Computed values

DFT-PBEsol run on TlBPAs (R3m), -3% biaxial strain in the (11-20) plane, other dimensions held finished: density of states at the Fermi level = 0.136 states/eV per atom, energy relative to the unstrained cell = 22.96 meV/atom, mean in-plane stress, positive in tension = -6.735 GPa
DFT-PBEsol run on WSiC₂ (P3m1) finished: lattice constant a = 3.092 Å, lattice constant c = 11.09 Å, density = 8.533 g/cm³, mean distance to the nearest neighbour = 1.935 Å, shortest distance from W to its first shell of neighbours = 2.004 Å, longest distance from W to its first shell of neighbours = 2.099 Å
DFT (LDA) run on Hf₄ZrS₁₀, two-dimensional crystal, +1% uniaxial strain in its plane, at right angles to a shortest lattice vector finished: energy relative to the unstrained cell = 0.831 meV/atom, uniaxial stress, positive in tension = 0.811 N/m
DFT-PBEsol run on Y₂MnCoO₆ (P6̄m2), +2% biaxial strain in the (11-20) plane, other dimensions held (remark: not the ground state) finished: net magnetic moment = 0.57 μB per atom
DFT (LDA) run on MnP-type PdSi (Pnma) finished: computed band gap = 0.00 eV [measured: band gap 0 eV (B31, a metal, no gap)]
DFT-PBE run on ZrCrN₂ (P4/mmm), +0.75% biaxial strain in the (001) plane finished: computed band gap = 0.00 eV
DFT-r2SCAN run on InGaN₂ (P3m1), +3% biaxial strain in the (11-20) plane, other dimensions held finished: hole mass (harmonic mean over directions) = 0.131 m_e, energy relative to the unstrained cell = 26.60 meV/atom, mean in-plane stress, positive in tension = 10.13 GPa
DFT (LDA) run on In2PAs (P3m1), -1% uniaxial strain along [0001] finished: energy relative to the unstrained cell = 0.841 meV/atom, uniaxial stress, positive in tension = -1.063 GPa
PBE+D3(BJ) run on Ga₃PAs₂ (Cm), Cm order (remark: doubtful: it includes the strain energy of another functional's geometry) finished: formation energy = -0.34 eV per atom
PW91 run on RhGe (Pm3̄m), +4.5% shear strain between [110] and [001] finished: density of states within about 0.2 eV of the Fermi level = 1.197 states/eV per atom, mean Fermi velocity = 3.347 10⁵ m/s, energy relative to the unstrained cell = 3.162 meV/atom, shear stress = 1.631 GPa
MACE-MPA-0 (machine-learned potential) run on CsTlI₂ (P4/mmm) finished: shear modulus (Hill average) = 5.97 GPa, Young's modulus (Hill average) = 15.45 GPa, elastic constant C11 = 25.57 GPa, elastic constant C12 = 6.16 GPa, elastic constant C13 = 5.66 GPa, elastic constant C33 = 26.36 GPa
DFT-HSE06 run on PbGe4STe4 (R3m) finished: computed smallest direct gap = 1.249 eV